First-principles data

distorted, bare (100) slab of cubic TaN, surface Ta atom (bonded to 5 N, and to C of the adsorbate; 0.3 Å below the adsorbate-free surface's top heavy atom; one of 2 alike) beside intact adsorbed Mo(CO)6, coverage 0.65 per nm² | r²SCAN ΔSCF on r²SCAN+rVV10 geometries (remark: its lab check passed, but had no case like this; the thin slab distorts; the surface is metastable, as it has a lower form; the slab is probably too thin, so it may be 0.4 eV off) | Ta 4f7/2 BE shift from the substrate signal: -0.54 eV | Ta 4f7/2 core-level shift excluding final-state screening, relative to the same line of the substrate: -0.64 eV | final-state component of the Ta 4f7/2 CLS (referenced to the substrate line): 0.10 eV